Compound, Space group, Case, Theory, Remark, Result
amorphous SiO2 with 4.1 Si-CH3 per nm², -, "etch step (*O)3Si(CH3) + HF(g) + H2O(g) → (*O)2SiF(CH3) + *OH + H2O(g) (HF breaking the Si-O back bond, with H2O as the proton's relay), at the Si that starts bonded to O at 1.61, O at 1.64, O at 1.66 and C at 1.84 Å, whose 1.66 Å bond breaks, 1.45 nm² cell", HSE06-D3(BJ)//r2SCAN+rVV10 with a CCSD(T) cluster correction, not checked against measurements; may include the release of crowding strain; one patch of a glass that a learned potential made; one site of one small amorphous model, reaction energy from separated reactants to separated products -1.54 eV; ΔE (separated reactants → adsorbed products) -2.15 eV
Si-Si bond cleavage by aqueous HF in the SiH2(OH)-Si(SiH3)2GeH3 cluster model of SiGe, -, "3 further explicit waters, etchant at 1 mol/L, an alternative to the lowest path found, associative path", ωB97M-V/C-PCM//B3LYP-D4, this method missed its lab check, "ΔG‡(25 °C, largest rise from reactants or any earlier minimum) 76.5 kJ/mol"
MnP-type NiSi (111) twin boundary with Cl in place of Ni, -, 2.63 solute atoms per nm², PBEsol + Landauer transport, the same calculation in r2SCAN missed its lab check on pure metals' clean boundaries; may not be converged, excess specific resistance relative to the clean boundary 0.38 fΩ m²; specific resistance (resistance × area) 1.85 fΩ m²; mean electron reflectance 53.4 %; conductance per area from the Landauer formula 0.2890 ×10¹⁵ S/m²
Ge-I, -, "Ni in an interstitial position (Ni_{i}), neutral", PBEsol, "the host's gap nearly or wholly closes in this functional; rough, as an atom is too loosely held to be harmonic; sensitive to a small gap between the defect's levels", on-site IFC of Ni (softest axis) 0.6 eV/Å²; middle eigenvalue of the on-site force-constant matrix of Ni 5.0 eV/Å²; on-site IFC of Ni (stiffest axis) 5.0 eV/Å²
gaseous GaMe3(OH2), -, name: aquatrimethylgallium, r2SCAN-D4//ωB97X-D3(BJ), not checked against measurements, first vertical ionization energy 8.69 eV; ionization energy (adiabatic) 7.69 eV
Cu, No. 225, "freestanding 2.32-nm-thick (100)-oriented thin film, 13 atomic layers, 300 K, current along [001]", r2SCAN, not checked against measurements, Sharvin conductance per unit width 31.4 G₀/nm; conductance per unit cross-section in the ballistic limit 1.05 ×10¹⁵ S/m²; ballistic conductance per unit area relative to bulk 0.946; conductivity normalised by its bulk value at the same constant τ 0.914
c-Si, -, "Al–Sb complex (Al_{Si}–Sb_{Si}), charge 0, atom: Al with 3 Si at 2.40 Å and 1 Sb at 2.61 Å, part of the defect", PBEsol ΔSCF on r2SCAN geometries, "such values missed their lab check, which had only other elements; one k-point can split like atoms by about 0.3 eV", Al 2p core-level shift with respect to Al_Si in the -1 charge state 0.60 eV
transition state for the insertion reaction SiHCl3 + SiH2 → SiH3SiCl3 in the gas phase, -, "singlet path, step 2 of 2", ωB97X-D3(BJ), -, magnitude of the imaginary wavenumber 80 cm⁻¹; length of the extra silicon-hydrogen bond connecting the two reaction partners 1.50 Å; Si-H Mayer bond order (extra bond between the reactants) 0.70; sum of Hirshfeld charges on the atoms of the first reactant 0.08 e
corundum (Al2O3), -, "Y at the Al position (Y_{Al}), charge +1, spin 1/2, about C1 symmetry, nucleus: Al with 5 O at 1.79 to 2.00 Å, 2.34 Å from the atom with the most spin", HSE06, -, N↑ − N↓ in the atom's Voronoi cell -0.004 electrons; atomic s spin population ρs (PAW sphere) -0.002 electrons; PAW-sphere p spin population of the atom -0.003 electrons
NH2 on Se's site in free-standing monolayer 2H-MoSe2, -, -, r2SCAN+rVV10, "a lower bound, as the guest's own compounds aren't counted; not checked against measurements", "E_f (q = 0), Mo-rich, μ_N from N2 gas and μ_H from H2 gas 0.08 eV; E_f (q = 0), Se-rich, μ_N from N2 gas and μ_H from H2 gas 1.11 eV"
OH-terminated amorphous HfO2 (6.7 OH nm⁻²), -, "C atom (bonded to 3 H and Si; one of 3 alike) of intact adsorbed SiMe3(OMe), coverage 0.84 per nm²", PBEsol ΔSCF on r2SCAN+rVV10 geometries, "not checked against measurements; one small patch, and a learned potential made the glass", core-level C 1s binding-energy shift (relative to C bonded to 3 H and Si in gaseous SiMe3(OMe)) -0.86 eV
Ru(tmm)(CO)3 adsorbed on Al-terminated RuAl(100) precovered with 1.9 tmm per nm², -, "1.61 nm² cell, tmm: trimethylenemethane", r2SCAN+rVV10//rev-vdW-DF2, the same calculation in rev-vdW-DF2 missed its lab check on clean surfaces, "binding energy to the surface (negative if bound) -1.50 eV; change in adsorbate binding energy from the clean surface (positive = weakened, negative = strengthened) 0.03 eV"